Simulation summary

With GGA-PBEsol, we obtain for BAl2Sb2As (space group P3m1) a bulk modulus of 61 GPa.
With GGA-PBEsol, we obtain for HfTaAl (space group P6_3/mmc) (fixed TiTaAl cell) a bulk modulus of 217 GPa.
Calculations on FePd4Ni4 (space group I4/mmm) with PET-OMat-S (machine-learned potential) yield a bulk modulus of 137 GPa.
With PBEsol+U, we obtain for LiNiO6I (space group P312) a bulk modulus of 74 GPa.
Calculations on SbInF6 (space group R-3) with GGA-PBEsol (remark: doubtful: it relaxed to a cell whose proportions differ from the given one's by over 8%) yield a bulk modulus of 9 GPa.
With HSE, we obtain for TiCu4Cd (space group F-43m) (fixed ZrCu4Cd cell) a bulk modulus of 95 GPa.
Calculations on CoNiGa2 (space group P4mm) with MACE-MPA-0 (machine-learned potential) yield a bulk modulus of 164 GPa.
Calculations on PdCu2Cd2 (space group R-3m) with PET-OMat-S (machine-learned potential) yield a bulk modulus of 100 GPa.